{"formula": "Pt₅In", "case": "(010)-oriented slab, about 12 Å thick, with silver in place of the outermost platinum", "xc": "mTASK", "DOS near EF (about ±0.2 eV) [states/eV per atom]": 0.474}